Simulation summary

amorphous Ga-Zn oxide (Ga:Zn = 2:1), O atom (of a hydroxyl; neighbours Ga at 1.87 Å (which has 5 O), Ga at 1.98 Å (5 O); H at 0.980 Å; 0.98 Å from the defect) at interstitial H (charge +1; as a hydroxyl; nearest metals Ga at 2.4 Å, Zn at 2.5 Å, Ga at 2.6 Å, Ga at 3.0 Å and Ga at 3.1 Å); HSE06 ΔSCF on r2SCAN geometries (remark: a learned potential made the glass; without the cell's charged background, about 0.2 eV higher per unit of positive charge); ΔEB(O 1s) with respect to the pristine-film O average 1.40 eV
hexagonal lanthana (P-3m1, #164), Ge incorporated on the La sublattice complexed with a native O interstitial, charge +2, spin 1/2, about C1 symmetry, nucleus: O with 4 La at 2.35 to 2.41 Å and 1 O at 2.57 Å, 2.57 Å from the atom with the most spin; PBEsol on HSE06 geometries (remark: the sign means little, as η is near 1); CQ(¹⁷O) -0.86 MHz
amorphous In-Ga-Zn oxide (In:Ga:Zn = 1:1:2), Zn atom (bonded to 4 O; 3.62 Å from the defect) at interstitial H (charge -1; as a hydroxyl; nearest metals Zn at 2.5 Å, Zn at 2.5 Å, Zn at 2.7 Å, Ga at 2.8 Å and In at 3.1 Å); r²SCAN (remark: such values missed their lab check; a learned potential made the glass; it may ionize in a larger cell; metals trap two of the electrons, and in HSE06 such forms are almost never as stable as charge +1; includes a lasting rearrangement of the glass); QCC C_Q for Zn-67 19.6 MHz; asymmetry parameter η of the electric field gradient tensor 0.22
bixbyite indium(III) oxide (Ia-3, #206), Ag incorporated on the In sublattice, In sublattice position coordinated by 6 O atoms, mean separation 2.18 Å, total spin magnetization 0 μB (charge state +2), 1 μB (charge state +1); DD-r2SCAN (remark: a lower electronic state was found; such values missed their lab check); E_rel (q = +2, from the q = +1 geometry) 0.92 eV; Huang–Rhys factor on the q = +2 potential energy surface, starting from the q = +1 structure 19; effective phonon energy at charge +2, +2/+1 configuration coordinate 44 meV; E_rel (q = +1, from the q = +2 geometry) 1.02 eV; Huang–Rhys factor on the q = +1 potential energy surface, starting from the q = +2 structure 24; effective phonon energy at charge +1, +2/+1 configuration coordinate 38 meV
amorphous In-Ga oxide (In:Ga = 1:5), In atom (bonded to 6 O; 3.24 Å from the defect) at an O vacancy holding two H (charge +2; as one H on metal and a hydroxyl; the missing O was bonded to 3 Ga; nearest metals Ga at 1.8 Å, Ga at 2.1 Å, Ga at 2.1 Å, Ga at 3.1 Å and Ga at 3.6 Å); r²SCAN (remark: not checked against measurements; a learned potential made the glass; without the cell's charged background, about 0.2 eV higher per unit of positive charge; with the core hole its sign may differ); initial-state In 1s core-level shift (CLS) from the mean In binding energy in the defect-free film 0.26 eV; In 1s binding energy shift in the initial-state approximation, relative to the same atom without the defect 0.36 eV
ferroelectric Pca2_1 Hf0.5Zr0.5O2(001) film sandwiched between Ti-terminated TiN(111) electrodes under short-circuit conditions, 8 cation planes thick, ordered alloy, rock-salt TiN strained to fit the film, single domain, polarization counted from cubic fluorite, with Ga in place of all the outermost cations and 1/2 O removed for each outermost cation at its top interface, polarized away from the top interface, planes counted from the interface that the polarization points away from; r2SCAN+rVV10 (remark: not checked against measurements; an interface reacted; the film became distorted at an interface); DOS(EF) of cation plane 1 0.060 per eV per cation; DOS(EF) of cation plane 2 0.0090 per eV per cation; DOS(EF) of cation plane 3 0.00095 per eV per cation; DOS(EF) of cation plane 4 8.2e-05 per eV per cation; DOS(EF) of cation plane 5 0.00032 per eV per cation; DOS(EF) of cation plane 6 0.0057 per eV per cation
α-cristobalite SiO2(101) with 4.9 NH2 per nm², etch step (*O)3Si(NH2) + H2O(g) → (*O)3Si(OH) + NH3(g) (H2O replacing NH2), 1.63 nm² cell; r2SCAN+rVV10 (remark: the surface is metastable, as it has a lower form); change in perpendicular dipole moment per cell from the starting surface to the end of the step (positive towards the vacuum, any evolved gas removed) -0.20 e Å
monoclinic HfO2 (P21/c), Sn on Hf's site next to W on Hf's site, charge -2, spin 1, about C1 symmetry; PBEsol on HSE06 geometries; net spin magnetization summed over all Hf sites 0.14 electrons; net spin magnetization summed over all O sites 0.52 electrons; net spin magnetization summed over all Sn sites 0.01 electrons; net spin magnetization summed over all W sites 1.33 electrons
wurtzite aluminum nitride (P63mc, #186), Sc incorporated on the Al sublattice complexed with a native N interstitial, charge -3, Cs symmetry, local vibrational mode: the 2nd highest of 3, mostly of atoms other than the defect's N; PBEsol at r2SCAN's lattice; vibrational wavenumber in the harmonic approximation using a cell with 72 sites and a single k point 1018 1/cm
clean anatase-TiO2(101) slab, C atom (bonded to 2 H, C and S) of intact adsorbed BuSH, adsorbate coverage of 0.86 per nm²; r2SCAN ΔSCF on r2SCAN+rVV10 geometries (remark: its lab check passed, but had no case like this); C 1s core ionization energy (relative to the vacuum level of the surface with no adsorbate, calibrated using one experimental peak) 290.90 eV
3C-SiC (F-43m), C on Si's site next to C on Si's site, 3C polytype, charge +1, spin 1/2, about Cs symmetry, nucleus: C with 1 C at 1.57 Å and 2 Si at 1.90 Å, with the most spin; DD-PBE0 on HSE06 geometries; ¹³C Fermi contact term a 90.4 MHz; dipolar part of the ¹³C hyperfine interaction, (A∥ − A_iso)/2 60.4 MHz; site spin magnetisation (Voronoi-cell integration) 0.654 electrons
silicon (Fd-3m, #227), platinum interstitial at the 90° Shockley partial, Burgers vector 1/6⟨112⟩, line along ⟨110⟩, glide plane (111), core structure: glide set, with the double-period reconstruction, one defect per 15.4 Å of line; r²SCAN (remark: this method missed its lab check); Eb to the dislocation (q = 0, Eb > 0 attractive) 1.23 eV
dissociation of adsorbed RhCl3 into adsorbed RhCl2 and Cl on Al/Rh-terminated RhAl(110) with 11.9 preadsorbed H atoms per nm², cell cross-section 1.01 nm^2; r2SCAN+rVV10//rev-vdW-DF2 (remark: the same calculation in rev-vdW-DF2 missed its lab check on clean surfaces' barriers); transition-state energy relative to that on the clean surface, both referenced to the gas phase 0.53 eV
reaction Ir(MeCp)(cod)* → Ir(MeCp)* + cod* on Ir(211) precovered with 1.1 (MeCp) per nm², 1.82 nm² cell, cod: 1,5-cyclooctadiene; RPBE//rev-vdW-DF2 (remark: DFT didn't follow the whole path; it binds differently on the clean surface; the clean surface's value is doubtful); transition-state energy relative to that on the clean surface, both referenced to the gas phase 1.21 eV
the gas-phase ligand exchange ReCl5 + AlI3 → ReCl4I + AlClI2; r2SCAN-D4//ωB97X-D3(BJ) (remark: not checked against measurements; strong spin-orbit coupling is left out); 298 K reaction enthalpy -24.2 kJ mol⁻¹
intermediate of the gas-phase ligand exchange Rh(acac)(cod) + AlI3 → Rh(cod)I + Al(acac)I2, singlet, with both the old and the new bonds; acac: acetylacetonate, cod: 1,5-cyclooctadiene; r2SCAN-D4//ωB97X-D3(BJ) (remark: not checked against measurements); enthalpy minus the summed enthalpies of the isolated reactants, all at 298 K -133.2 kJ mol⁻¹